Simulation summary

HSE06 gives a H$_{\mathrm{i}}$-Ca$_{\mathrm{Al}}$ pair in AlN (aluminum nitride) (charge -1, spin 1/2, about Cs symmetry, nucleus: Al with 4 N at 1.82 to 1.91 Å, 3.91 Å from the atom with the most spin, mean of 2 alike) (remark: this charge is never the stable one; the isotropic part lacks core polarization) a smallest-magnitude principal value of the ²⁷Al hyperfine tensor of 33.6 MHz, an aluminum-27 A-tensor principal value ranked second by magnitude of 33.8 MHz and a principal ²⁷Al hyperfine coupling of largest magnitude of 45.4 MHz.
HSE06 predicts that C on Al's site next to Ca on Al's site in alpha-Al2O3 (space group R-3c) (charge -1, spin 1/2, about C1 symmetry, nucleus: Al with 6 O at 1.80 to 2.10 Å, 3.16 Å from the atom with the most spin) (remark: the isotropic part lacks core polarization) has a smallest-magnitude principal value of the ²⁷Al hyperfine tensor of 13.3 MHz, an aluminum-27 A-tensor principal value ranked second by magnitude of 13.4 MHz and a principal ²⁷Al hyperfine coupling of largest magnitude of 18.4 MHz.